First-principles data

According to r2SCAN, SrSi2O5 in Pmn2_1, no. 31 has a magnetic moment per atom of 0.00 Bohr magnetons per atom.